Formula & Space group & Functional & Cohesive energy by diffusion Monte Carlo [eV per atom] & measured \\
\hline
AlSiS & R-3m & diffusion Monte Carlo on cohesion (with LDA's fixed nodes) & 4.413 & - \\
MgScO4B & Pmc2_1 & diffusion Monte Carlo on cohesion (with LDA's fixed nodes) & 6.45 & - \\
RbK2(CO3)F & C2 & diffusion Monte Carlo on cohesion (with LDA's fixed nodes) & 4.55 & - \\
Sr2H3I & P-3m1 & diffusion Monte Carlo on cohesion (with LDA's fixed nodes) & 3.02 & - \\
Zr2MgO5 & C2/c & diffusion Monte Carlo on cohesion (with LDA's fixed nodes) & 6.94 & - \\
CsHSeO4 & P2_1/c & diffusion Monte Carlo on cohesion (with LDA's fixed nodes) & 3.61 & - \\
NaCl-type BaO & - & diffusion Monte Carlo on cohesion (with LDA's fixed nodes) & 5.043 & cohesive energy 5.1 eV per atom (heats of formation) \\
Ba(BF4)F & Pmn21 & diffusion Monte Carlo on cohesion (with LDA's fixed nodes) & 5.40 & - \\
orpiment (As2S3) & - & diffusion Monte Carlo on cohesion (with LDA's fixed nodes) & 3.11 & As2S3 (phase not stated): cohesive energy 3.32 eV per atom (heats of formation) \\
ordered AlSb0.5P0.5 & I-42d & diffusion Monte Carlo on cohesion (with LDA's fixed nodes) & 3.76 & - \\
Li2NaBP2O8 & P-1 & diffusion Monte Carlo on cohesion (with LDA's fixed nodes) & 5.34 & - \\
rock-salt NaCl & Fm-3m & diffusion Monte Carlo on cohesion (with LDA's fixed nodes) & 3.33 & cohesive energy 153 kcal/mol, or 3.32 eV per atom (six-coordinate structure) \\
Ba(OCN)I & Pnma & diffusion Monte Carlo on cohesion (with LDA's fixed nodes) & 5.27 & - \\
BaS2 & C2/c & diffusion Monte Carlo on cohesion (with LDA's fixed nodes) & 4.24 & - \\
SiTeS & C2/m & diffusion Monte Carlo on cohesion (with LDA's fixed nodes) & 3.75 & - \\
ZrMg4N4 & P-1 & diffusion Monte Carlo on cohesion (with LDA's fixed nodes) & 4.52 & - \\